DFT results

[r2SCAN] orthorhombic CdMg4SSe4 (#44) (remark: without LO-TO splitting): top zone-centre optical mode = 358 cm⁻¹
[PBEsol] Al4GaN5 (R-3m) (remark: without LO-TO splitting): top zone-centre optical mode = 829 cm⁻¹